DFT results

Within PBEsol on HSE06 geometries, a Sc–N defect pair (Sc<sub>Zr</sub>–N<sub>O</sub>) in monoclinic ZrO<sub>2</sub> (P2<sub>1</sub>/c) (charge -1, spin 1/2, on the O site with 4 Zr at a mean 2.21 Å, about C1 symmetry, nucleus: Sc with 6 O at 2.03 to 2.26 Å and 1 N at 2.56 Å, part of the defect, 2.56 Å from the atom with the most spin) (remark: this charge is never the stable one) is found to have a site spin magnetisation (Voronoi-cell integration) of 0.023 electrons.
Within r2SCAN on r2SCAN+rVV10 geometries, the reaction Zn-O + HCl → Zn-Cl + H-O of one molecule with one Zn-O bond in amorphous ZnSnO<sub>3</sub> network (search over bonds of this kind, lowest result) (remark: the same calculation in r2SCAN+rVV10 missed its lab check on reaction energies; a learned potential made the glass; the search is unsure in glasses with a metal; includes a lasting rearrangement of the glass) is found to have a Δ<sub>r</sub>E relative to the infinitely separated molecule and glass, negative if exoergic of -0.23 eV.
Within HSE06 on r2SCAN geometries, an O atom (bonded to 1 Ga and 2 Zn; 2.85 Å from the defect) at an O vacancy holding two H (charge 0; as two H on metals; the missing O was bonded to 1 Ga and 3 Zn; nearest metals Ga at 1.6 Å, Zn at 2.1 Å, Zn at 2.2 Å, Zn at 3.0 Å and Zn at 3.5 Å) in amorphous Ga-Zn oxide (Ga:Zn = 1:5) (remark: such values missed their lab check; a learned potential made the glass; includes a lasting rearrangement of the glass) is found to have a C_Q(¹⁷O) of 4.85 MHz.
An N atom (in C12H33HfN4, which has no bond to the surface; bonded to 2 C and Hf; one of 3 alike) of reacted Hf(NEtMe)4 (turned into C12H33HfN4 (with H from the slab, with no bond to the surface)) on Ru(0001), with a full layer of H in fcc hollows (coverage 0.63 per nm²) was studied in r2SCAN on r2SCAN+rVV10 geometries (remark: other products may be lower; the hole is probably overscreened in this small cell), where its net Bader charge of the core-ionized nitrogen atom, core-hole charge included equals -1.21 e and its ΔN<sub>Bader</sub> of the adsorbate (core-hole state minus ground state, overestimates charge transfer) equals 0.37.
A Si–C defect pair (Si<sub>Hf</sub>–C<sub>O</sub>) in monoclinic HfO<sub>2</sub> (4-fold Hf-coordinated O site, mean distance 2.20 Å, total magnetic moment 0 μB for q = 0 and 1 μB for q = -1) was studied in HISS + one-dimensional multiphonon theory with HSE06 coupling (remark: it has rearranged away from the named sites; one charge is never the lowest (negative U); a lower electronic state was found; one vibration describes it poorly; from an extrapolated curve; near or past the s-wave limit, so it only shows fast capture; such values missed their lab check badly, and real capture can be far faster), where its electron capture cross section by direct multiphonon emission at 300 K for the defect in charge state 0 equals 1.3e-14 cm².
ZrO<sub>2</sub> (polar orthorhombic, No. 29) doped with Mg and W on 6.25% and 6.25% of the cation sites respectively (zero external stress, random alloy modelled by one Zr<sub>28</sub>Mg<sub>2</sub>W<sub>2</sub>O<sub>64</sub> SQS) was studied in DFT-HSE06 (remark: not checked against measurements), where its K<sub>VRH</sub> equals 167 GPa and its Hill shear modulus, G<sub>H</sub> equals 95 GPa.
The band of the symmetric Si-C stretch of CH3 bonded to Si (mixed with the motion of the slab's own bonds; symmetric Si-O stretch of O bonded to two Si; one mode per cell) at the reacting site after the step O-H* + SiMe3(OEt) → O-SiMe2(OEt)* + CH4 on α-cristobalite SiO2(101) with 4.9 single silanols per nm² (1.6 nm² cell) was studied in rev-vdW-DF2 (remark: such values missed their lab check in r2SCAN+rVV10; the product may have lower forms; less sure, as it couples to atoms that were held), where its harmonic frequency ω equals 590 cm-1.
Within r2SCAN molecular dynamics, the recoil ejection of AlF from the surface of rearranged form of amorphous Al2O3 with F, then modified (O replaced by 2 F: 1.8 per nm²) (simulated at 0 K in a 1.11 nm² cell, one trajectory: AlF (1 Al-O and 3 Al-F bonds to the surface, Al 1.46 Å below the highest atom) kicked as a whole along the outward normal with 13.15 eV, the departing fragment being the kicked atoms plus any ligands held on them, less any that have broken away) (remark: a learned potential made the glass) is found to have an upward displacement of the departing fragment at t = 7.32 fs of 0.53 angstrom, an upward displacement of the departing fragment at t = 15.04 fs of 1.03 angstrom, an upward displacement of the departing fragment at t = 23.94 fs of 1.51 angstrom, an upward displacement of the departing fragment at t = 38.11 fs of 2.07 angstrom, an upward displacement of the departing fragment at t = 55.69 fs of 2.53 angstrom and an upward displacement of the departing fragment at t = 76.81 fs of 3.04 angstrom.
Within DFT-r2SCAN, an O atom (bonded to 4 Zn; 3.27 Å from the defect) at interstitial H (charge -1; as H on metal; nearest metals Zn at 1.7 Å, Zn at 1.8 Å, Zn at 2.2 Å, Zn at 2.7 Å and Zn at 2.7 Å) in amorphous In-Zn oxide (In:Zn = 1:5) (remark: such values missed their lab check; a learned potential made the glass; usually not the lowest form at this charge) is found to have a C_Q(¹⁷O) of 2.61 MHz and a quadrupolar asymmetry parameter η<sub>Q</sub> of 0.55.
Within r2SCAN+rVV10, the removal of one surface atom as GaF(g) on F-covered GaAs(110) at a coverage of 4.4 F atoms/nm², starting from the clean surface (A = 1.35 nm² per surface cell) (remark: not checked against measurements; a rebuilt layer, which a real surface needn't reach; an upper bound) is found to have a ΔE<sub>rem</sub> (minimum over sites found, any ligands supplied by the surface) of 3.22 eV.
Within r2SCAN+rVV10, a lone Pd ad-atom on Mg(0001) is found to have a nearest-neighbor Mg distance at the saddle point of the minimum-barrier hop of 2.49 angstrom, a perpendicular height at the transition state for the most favourable hop, referenced to the clean surface's highest atom of 1.59 angstrom and a magnitude of the adatom's Hirshfeld spin moment at the transition state of the lowest-barrier hop of 0.00 Bohr magnetons.
An In atom (bonded to 4 O at 2.08 to 2.29 Å and 1 In at 3.00 Å; 2.0 Å from the defect's centre; 6.0 Å into the amorphous InGaZnO4 from the other interface) at an O vacancy (charge 0; 6.4 Å into the amorphous InGaZnO4 from the interface) in a stack of a-Al<sub>2</sub>O<sub>3</sub>/a-InGaZnO<sub>4</sub> stack was studied in r2SCAN ΔSCF on HSE06 geometries (remark: atoms' shifts narrowly missed their lab check; one small model of the interface), where its In 3d core-level shift relative to the same atom in the defect-free structure equals -0.34 eV.